First-principles data

When a (110)-oriented Bi2SeO6 surface (#68) (film 10.7 angstroms in thickness) is calculated with rVV10, the ionization potential is 6.73 eV.

When neutral hydrogen in an interstitial position in AsOF (#4) (36 atoms per supercell) is calculated with rVV10, the net spin moment of the cell is 1 μB and the largest spin moment on one atom is 0.209 μB.

We ran DFT (PBEsol) on a (010)-oriented IrPdSi2 surface (#11) (film 3.5 angstroms in thickness) and found that its density of states within about 0.2 eV of the Fermi level is 0.536 states/eV per atom.

We ran MACE-MPA-0 (machine-learned potential) on W4Ir5Zn (#123) and found that its energy of formation is -0.30 eV per atom.